Computed values

formula	system	theory	remark	Q_Bader of Cl (ground state) [e]	final-state Bader charge of Cl, including the core-hole charge [e]	screening electrons gained by the adsorbate with the core hole (Bader count, which overstates charge transfer)	highest minus lowest initial-state Cl 2p3/2 core-level shift (CLS) among like atoms [eV]
Si0.5Ge0.5(100), with OH on each dimer's Si and H on its Ge, on alternate sides of the row	Cl atom (in Cl3Si; bonded to Si; one of 3 alike) of reacted SiHCl3 (split into Cl3HOSi (with OH from the slab, with no bond to the surface) and H (on Si)), coverage 0.82 per nm²	r2SCAN on r2SCAN+rVV10 geometries	one random arrangement of the alloy; other products may be lower	-0.75	0.03	0.09	0.07